Calculated properties

PBEsol run on B dopant at the fcc-Cu Σ27[11̄0](115) STGB, one solute atom per 1.00 nm² (remark: the same calculation in r2SCAN missed its lab check) finished: segregation energy from an interstitial site in bulk Cu (negative if bound) (most stable site) = -1.04 eV